Simulation summary

Compound  Symmetry  Functional  Result  measured
tetragonal PbBeF<sub>4</sub>  I4<sub>1</sub>/amd  r2SCAN shifted to the HSE06 gap  long-wavelength refractive index 1.59; ε<sub>inf</sub> 2.54; refractive index n (λ = 589 nm) 1.61; birefringence in the long-wavelength limit 0.029; Δn at 589 nm 0.029; V<sub>d</sub> 49  PbBeF4 (phase not stated): refractive index = 1.612 (at 589 nm, least principal value)
LaAu3Al3  Pmmn  DFT (r2SCAN)  electric field gradient V<sub>zz</sub> at La -5.65 ×10²¹ V/m²; quadrupole asymmetry parameter for lanthanum 0.24; magnitude of the La quadrupole coupling constant 28.1 MHz; highest ν<sub>NQR</sub>(La) 5.99 MHz  -